CsBiN in C2/m, (110) surface, 9.2 Å film by HSE12s+SOC (remark: doubtful: it includes the strain energy of another functional's geometry) => surface energy σ 0.14 J/m²
intermetallic Ta3Ir in Pm-3n, no. 223 by DFT-r2SCAN => lattice parameter along the a axis 5.146 Å